| Formula | Space group | System | Method | Result |
|---|---|---|---|---|
| IrMoTaTi | #216 | - | r2SCAN+SOC | mean density of states in a window of roughly ±0.2 eV centred on EF 0.239 states/eV per atom; mean magnitude of the group velocity on the Fermi surface 4.186 10⁵ m/s |
| MoCr | - | (010) film, about 11 Å thick ({110} on the underlying cubic axes), with Ti for the outermost Cr | PBEsol | mean density of states in a window of roughly ±0.2 eV centred on EF 0.859 states/eV per atom |